Simulation summary

Compound; Symmetry; Method; Result
CaLaMg2Au4; R-3m; r²SCAN; "unscreened free-electron (Drude) plasma energy 4.74 eV; smallest eigenvalue of the unscreened plasma frequency tensor 3.67 eV; position of the lowest plasmon resonance 10.34 eV; localised surface plasmon Q factor (−ε_1/ε_2) for 633 nm light 0.76; solar-weighted absorptance of an optically thick sample 33 %; visible transmittance T_vis at a film thickness of 10 nm 39 %"
trigonal CsK2Sb2Br9; P-3m1; r2SCAN+rVV10; V/N 35.6 Å³/atom